Computed values

[HSE06 hybrid DFT] Cs2CdGeS4 [I-4]: computed smallest direct gap = 3.244 eV, hole mass (harmonic mean over directions) = 1.626 m_e, shear modulus (Hill average) = 10.51 GPa, Young's modulus (Hill average) = 27.96 GPa, elastic constant C11 = 57.96 GPa, elastic constant C12 = 23.59 GPa
[HSE06 hybrid DFT] CdHfN2 [R-3m], (0001) in-plane biaxial strain of +0.8%: volume = 12.7 Å³ per atom
[HSEsol] rhombohedral diantimony tritelluride [R-3m], +3.6% shear deformation between [11-20] and [0001]: computed band gap = 0.37 eV; vs experiment: unstrained Sb2Te3 (rhombohedral, R-3m): band gap = 0.3 eV
[MS2] Ca2SnF8 [C2/m] (remark: doubtful: it includes the strain energy of another functional's geometry): formation energy = -3.32 eV per atom
[HSE06 hybrid DFT] manganese(II) metasilicate (MnSiO3) [R-3], (0001) in-plane biaxial strain of +1.6%: lowest optical phonon at the zone centre (negative if imaginary) = 168.8 cm⁻¹
[DFT (PBEsol)] Li2Sc2STe3 [C2]: formation energy = -1.11 eV per atom
[r²SCAN+SOC] InGaAl2B2Sb6 [Cm]: density of states within about 0.4 eV of the Fermi level = 0.057 states/eV per atom
[mBEEF] VWRhNi [Pmmm]: formation energy = -0.23 eV per atom